First-principles data

| Formula | Symmetry | Case | Functional | Remark | Result |
|---|---|---|---|---|---|
| rhombohedral KLuS2(10-14) covered by fcc Au(110), coincidence cell 2 | - | - | r2SCAN+rVV10 | - | shortest distance across 2.45 Å; interface dipole 1.75 eV |
| fcc Ag(110)/cubic Cu3NbSe4(110), coincidence cell 2 | - | - | r2SCAN+rVV10 with HSE06 band edges | this method failed a lab check: a barrier's change between two metals on one substrate | electron barrier 0.831 eV; hole barrier 1.32 eV |
| tetragonal CuGaSe2(110) with an orthorhombic Ag2SO4(011) overlayer | - | - | r2SCAN+rVV10 with HSE06 band edges | - | valence offset (film less substrate) -1.62 eV; conduction offset (film less substrate) 0.183 eV |
| hexagonal SrIn2P2(0001) with a tetragonal YPO4(100) overlayer | - | - | r2SCAN+rVV10 with HSE06 band edges | - | valence offset (film less substrate) -4.50 eV; conduction offset (film less substrate) 2.37 eV |
| Nb3Ti/amorphous HfSiO4 gate stack | - | - | DFT (r2SCAN) | a learned potential made the glass; this method failed a lab check: effective work function on HfO₂ | effective work function 3.98 eV |
| Si0.75Ge0.25–Si0.4375Ge0.5625 heterointerface, pseudomorphic on Si(001) | - | - | HSE06+SOC | - | electron barrier from the first layer into the second 0.121 eV; hole barrier from the first layer into the second -0.323 eV; calculated first layer's gap 0.935 eV; calculated second layer's gap 0.733 eV |
| BaTaO3 | Pm-3m | - | DFT (r2SCAN) | - | strain at the best match to SrTiO3(001) that keeps its symmetry 4.5 %; smallest cell that fits SrTiO3(001) within 2% 137 Å²; strain at the best simple match to SrTiO3(001) that keeps its symmetry 4.53 %; strain at the best simple match to SrTiO3(001) 4.5 % |
| Pm-3m NiAl(110) on P-3m1 La2O2S(0001), fit 2 | - | - | r2SCAN+rVV10 | this method failed a lab check: work of separation | work of separation 1.03 J/m² |
| tetragonal SrO2(001) covered by columbite CaNb2O6(010) | - | - | r2SCAN+rVV10 | - | work of separation 0.888 J/m²; shortest distance across 2.18 Å; interface dipole 1.11 eV |
| Fd-3m LaNi2(111) on P63/mmc Ru(0001) | - | - | r2SCAN+rVV10 | - | work of separation 3.28 J/m²; shortest distance across 2.53 Å; contact potential -1.96 eV |
| BiTeI/GeBi2Te4 van der Waals heterostructure | - | - | HSE06 with r2SCAN's spin-orbit shift | - | calculated upper sheet's gap 1.17 eV |
| tetragonal TlInTe2(100) covered by hexagonal C(0001) | - | - | r2SCAN+rVV10 | - | shortest distance across 3.68 Å; interface dipole -0.380 eV |
| rhombohedral LaCuO2(01-12) covered by perovskite Ti3AlC(100) | - | - | r2SCAN+rVV10 | this method failed a lab check: work of separation | work of separation 2.04 J/m² |
| cubic BaSnO3(110) with a cubic KCl(100) overlayer, coincidence cell 2 | - | - | r2SCAN+rVV10 with HSE06 band edges | - | valence offset (film less substrate) -0.415 eV; conduction offset (film less substrate) 3.59 eV |
| Ni2Ir | Cmcm | face: (1 1 0) | DFT (r2SCAN) | - | mean surface energy of the equilibrium shape 2.28 J/m²; flatness of the equilibrium shape 1.02; elongation of the equilibrium shape 1.01; sphericity of the equilibrium shape 0.92; formation energy of a 5 nm particle 0.253 eV per atom; share of the equilibrium shape on {110} 5 % |
| cubic CaTe(100) with a TiO2(100) [P42/mnm] overlayer | - | - | r2SCAN+rVV10 with HSE06 band edges | - | valence offset (film less substrate) -2.95 eV; conduction offset (film less substrate) -1.59 eV |